Calculated properties

r2SCAN meta-GGA predicts that Ti2Ni2Cu2InGa [No. 115] has a shear modulus of 58.1 GPa, a Young's modulus of 155 GPa, a Poisson ratio of 0.34, a density of 8.02 g/cm³, a hydrostatic bulk modulus of 158 GPa and a universal anisotropy index of 2.3.